Computed values

| compound | case | method | electron affinity [eV] |
|---|---|---|---|
| distorted perovskite HfSrS₃(100) surface | 3.5 Å thick | vdW-DF3-opt1 | 4.83 |